Crystal; Symmetry; Theory; Remark; E_f [eV/atom]
Hf3Zn2; P4/mmm; HSE; doubtful: it includes the strain energy of another functional's geometry; -0.14